Computed values

DD-RSH-CAM run on Si₂CN₄ (Aea2, orthorhombic), copper-for-silicon substitution (CuSi) finished: dNN(Cu–N) at q = -1 = 1.89 Å, displacement of Cu from the lattice site in charge state -1 = 0.40 Å, dNN(Cu–N) at q = -2 = 1.93 Å, displacement of Cu from the lattice site in charge state -2 = 0.22 Å, dNN(Cu–N) at q = -3 = 1.98 Å, displacement of Cu from the lattice site in charge state -3 = 0.31 Å